| formula | space group | functional | remark | result |
|---|---|---|---|---|
| triclinic C6H16Cl2P2Sn | P-1, No. 2 | r²SCAN+rVV10 | - | n(Sn 5s) per atom summed over filled states 1.8; normalized first moment of the occupied Sn 5s projected density of states about the VBM -4.40 eV; n(Sn 5p) per atom summed over filled states 1.8; n(C 2p) per atom summed over filled states 3.5; n(P 3p) per atom summed over filled states 2.9; n(H 1s) per atom summed over filled states 0.6 |
| orthorhombic Nb2MnPt3 | Cmmm, No. 65 | r2SCAN | - | Mn NQCC (absolute value) 2.24 MHz; highest ν_NQR(Mn) 0.667 MHz |
| Mg3InN | Pm-3m | r2SCAN | metallic, and in good metals electrons carry most of the heat | bulk/shear modulus ratio 1.51; longitudinal acoustic velocity 5.97 km s⁻¹; transverse sound velocity 3.54 km s⁻¹; Debye-averaged speed of sound 3.92 km s⁻¹; characteristic Debye temperature Θ 458 K; minimum phonon thermal conductivity 1.1 W m⁻¹ K⁻¹ |
| hexagonal ordered Cr2In0.5Al0.5C | P-6m2, No. 187 | r2SCAN | - | n(Al 3p) per atom summed over filled states 2.2; centre of gravity of the occupied Al 3p states with respect to the Fermi energy -3.37 eV; n(C 2p) per atom summed over filled states 3.3; centre of gravity of the occupied C 2p states with respect to the Fermi energy -4.64 eV |
| tetragonal Rb2SeBr2Cl4 | I4/mmm, No. 139 | r²SCAN+rVV10 | - | mean Bader effective charge QB of Rb 0.88 e; mean Bader effective charge QB of Se 1.14 e; mean Bader effective charge QB of Br -0.41 e; mean Bader effective charge QB of Cl -0.52 e |
| C4H10Bi | P21/c | r²SCAN+rVV10 | - | n(C 2p) per atom summed over filled states 3.4; normalized first moment of the occupied C 2p projected density of states about the VBM -5.06 eV; n(Bi 6s) per atom summed over filled states 1.8; normalized first moment of the occupied Bi 6s projected density of states about the VBM -9.45 eV; n(Bi 6p) per atom summed over filled states 2.8; normalized first moment of the occupied Bi 6p projected density of states about the VBM -1.49 eV |
| Hf2Co3Cu4 | Fmmm | r2SCAN | - | Hf-projected spin moment magnitude from a calculation with spin-orbit coupling 0.15 μB; Co-projected spin moment magnitude from a calculation with spin-orbit coupling 1.50 μB; total ms (with SOC) 3.45 μB per formula unit |
| orthorhombic Co3Ir | Cmmm, No. 65 | r2SCAN | - | DOS(EF) (with SOC) 0.84 per eV per atom; cohesive energy with SOC 5.03 eV/atom |
| monoclinic BaAlBrCl4 | C2/m, No. 12 | r²SCAN+rVV10 | - | n(Ba 5p) per atom summed over filled states 6.0; normalized first moment of the occupied Ba 5p projected density of states about the VBM -11.55 eV; n(Al 3p) per atom summed over filled states 1.4; n(Br 4p) per atom summed over filled states 5.8; normalized first moment of the occupied Br 4p projected density of states about the VBM -0.39 eV; n(Cl 3p) per atom summed over filled states 5.5 |
| tetragonal PbCeOS2 | P4/nmm, No. 129 | r2SCAN | - | net spin moment 0.00 μB/atom |
| monoclinic Sn3GeO5 | P21, No. 4 | r2SCAN | - | elastic constant C11 74.6 GPa; elastic constant C12 25.3 GPa; elastic constant C13 11.9 GPa; elastic constant C22 55.5 GPa; elastic constant C23 17.8 GPa; elastic constant C33 101 GPa |
| orthorhombic Mg14CoVO16 | Pmmm, No. 47 | r²SCAN+U | - | V NQCC (absolute value) 1.04 MHz; highest ν_NQR(V) 0.221 MHz |
| La3Y2Sn3 | P63/mcm | r2SCAN | - | electron population outside the atomic regions per formula unit 0.08 |
| cubic Mn2TiGe | Fm-3m, No. 225 | r2SCAN | - | DOS(EF) 0.56 per eV per atom |
| tetragonal ordered CaIn4.5Ga0.5 | P4/mmm, No. 123 | r2SCAN | - | abs. cross section per particle volume (small sphere in water, 400–700 nm) 7.3 μm²/μm³; abs. cross section per particle volume (small sphere in water, 700–1350 nm) 1.3 μm²/μm³ |
| Ag7Al | P4/mmm | r2SCAN | - | CIELAB lightness L* 96; CIE a* -5; CIELAB b* 19; C*ab 19 |